DFT results

clean (110) surface of tungsten, surface W atom (bonded to 10 W, and to Cl of the adsorbate; level with the adsorbate-free surface's top heavy atom; one of 4 alike) beside the adsorbed product of the step BCl3 → BCl2* + Cl*, coverage = 0.88/nm2 by r2SCAN+rVV10 (remark: the product may have lower forms) -> shortest W-W bond distance 2.69 Å, longest W–W bond 3.20 Å, r(W_surf–Cl_ads) 2.57 Å